* MnBa2Se2F2 [#115]: r2SCAN meta-GGA bulk elastic modulus 50 GPa
* RhZrHf [#123]: r2SCAN meta-GGA colour parameter L* 81, a* coordinate in CIELAB color space -4, b* value 5, CIELAB chroma C* 7
* PtNi6Fe [#123]: r2SCAN meta-GGA Ni–Ni nearest-neighbor distance 2.47 Å, shortest Fe–Ni bond length 2.48 Å, shortest Ni–Pt bond length 2.54 Å
* C15H14N2O3 [#15]: r2SCAN meta-GGA r²SCAN bandgap excluding SOC 2.92 eV
* UO10H2S2 [#14]: r2SCAN meta-GGA formation energy from the elements -1.82 eV per atom
* C11H13ClF3N3O4S3 [#9]: r2SCAN+rVV10 occupation n_2p per N atom 3.8, VBM-referenced center of mass of the occupied N 2p partial DOS -5.21 eV, occupation n_3p per S atom 2.4, VBM-referenced center of mass of the occupied S 3p partial DOS -4.80 eV, occupation n_3p per Cl atom 5.1, VBM-referenced center of mass of the occupied Cl 3p partial DOS -3.59 eV
* IrGaLi4O6 [#5]: r2SCAN meta-GGA occupation n_2p per O atom 5.1, VBM-referenced center of mass of the occupied O 2p partial DOS -3.69 eV
* Y2Ni3ZnSi4 [P-4m2]: r2SCAN meta-GGA bulk elastic modulus 138 GPa
* PaCrPtO6 [#163]: r2SCAN meta-GGA m_e* (DOS) 6.2 mₑ, effective density of states at the conduction band edge at 300 K 3.9e+20 per cm³, energy difference from the first conduction band to the next with the same spin 0.11 eV, effective mass of holes 16 mₑ, m_dh* 19 mₑ, N_v at 300 K 2.1e+21 per cm³
* AlCu2Y [#194]: r2SCAN meta-GGA average net Bader charge per Y atom 1.67 e, average net Bader charge per Cu atom -1.33 e, average net Bader charge per Al atom 0.98 e
* Co2BaKBr8 [#2]: HSE06 hybrid DFT max. abs. magnetic moment per Co atom (within atomic spheres) 2.62 Bohr magnetons, max. abs. magnetic moment per Br atom (within atomic spheres) 0.14 Bohr magnetons
* Au2Si [#225]: r2SCAN meta-GGA shortest Au–Si bond length 2.59 Å
* AgPt3Ca2Si4 [#115]: r2SCAN meta-GGA reflectance at a wavelength of 450 nm 47 %, reflectance at a wavelength of 550 nm 59 %, reflectance at a wavelength of 633 nm 66 %, reflectance at a wavelength of 650 nm 67 %
* InCuF6 [#148]: r2SCAN meta-GGA maximum spin moment within an atomic sphere 1.24 Bohr magnetons
* Ac4SiS3 [#139]: r2SCAN+rVV10 V/N 29.7 Å^3/atom
* WK3Cl2F6 [#164]: r2SCAN+U EFG tensor eigenvalue V_zz for Cl 1.83 ×10²¹ V/m², asymmetry parameter η of the Cl EFG tensor 0.00, Cl quadrupolar coupling constant C_Q (absolute value) 3.62 MHz, highest ν_NQR(Cl) 1.81 MHz, EFG tensor eigenvalue V_zz for F 7.96 ×10²¹ V/m², asymmetry parameter η of the F EFG tensor 0.65